compound; space group; case; lab value; functional; remark; result
TaWC2; P4/mmm; -; -; optB86b-vdW; -; "density of states within about 0.2 eV of the Fermi level 0.406 states/eV per atom; mean Fermi velocity 8.207 10⁵ m/s"
AuAg3In2; P-6m2; -; -; WC; doubtful: it includes the strain energy of another functional's geometry; energy of formation -0.09 eV per atom
Ge7SeTe6; R3; -2.4% biaxial strain in the (0001) plane; -; DFT-r2SCAN; -; "energy relative to the unstrained cell 8.766 meV/atom; mean in-plane stress, positive in tension -2.057 GPa"
K2NaMnF6; I4/mmm; -1.2% biaxial strain in the (001) plane; -; MACE-MPA-0 (machine-learned potential); -; "energy relative to the unstrained cell 1.229 meV/atom; mean in-plane stress, positive in tension -1.093 GPa"
rutile tin(IV) oxide; -; -1% biaxial strain in the (001) plane; -; DFT-PBE; -; lowest optical phonon at the zone centre (negative if imaginary) 101.9 cm⁻¹
cuprite (red copper oxide); -; -; electron mass = 0.96 m_e; DFT-PBEsol; -; mean electron mass 0.95 electron masses
Hf2Ti5N7; C2/m; C2/m order with 43% unlike pairs; -; PET-OMat-S (machine-learned potential); -; energy of formation -1.78 eV per atom
Ge2SnSe2Te; Imm2; +4.5% shear strain between [001] and [100]; -; rev-vdW-DF2; -; "energy relative to the unstrained cell 6.045 meV/atom; shear stress 1.664 GPa"